compound, space group, system, functional, remark, result
Ag4SrCS, P-6m2, on the lattice of Na4SrCS, PBE+D3(BJ), -, density of states within about 0.2 eV of the Fermi level 0.324 states/eV per atom
ordered NbS1.5Se0.5, -, two-dimensional (2D) nanosheet, DFT-PBEsol, -, density of states within about 0.2 eV of the Fermi level 0.814 states/eV per atom; mean in-plane Young's modulus of the sheet 92.20 N/m
hexagonal YGa2, P6/mmm, "+3% uniaxial strain along [0001], other dimensions held", DFT (LDA), -, "density of states within about 0.2 eV of the Fermi level 0.403 states/eV per atom; mean Fermi velocity 6.474 10⁵ m/s; energy relative to the unstrained cell 4.515 meV/atom; uniaxial stress, positive in tension 2.932 GPa"
tetragonal Sb2S2Te, I4/mmm, -, PBE+D3(BJ), doubtful, density of states within about 0.2 eV of the Fermi level 0.126 states/eV per atom